First-principles data

scalar-relativistic CCSD(T) predicts that a free pair of neutral silicon and krypton atoms (lowest electronic state found, relative to the separated-atom limit) (remark: not checked against measurements) has a two-body interaction energy at 0.2 Å separation of 9523.0 eV, a two-body interaction energy at 0.25 Å separation of 5921.6 eV, a two-body interaction energy at 0.3 Å separation of 3850.0 eV, a two-body interaction energy at 0.35 Å separation of 2627.6 eV, a two-body interaction energy at 0.4 Å separation of 1877.4 eV and a two-body interaction energy at 0.45 Å separation of 1392.8 eV.
r2SCAN+rVV10 predicts that a capacitor at V = 0 (film: wurtzite GaN (0001), both electrodes: TiC (111) with C termination) (film with 8 cation planes, rocksalt TiC coherently strained to it, no domain walls) (remark: not checked against measurements) has an average out-of-plane polar cation–anion displacement in the bulk of 0.64 angstrom.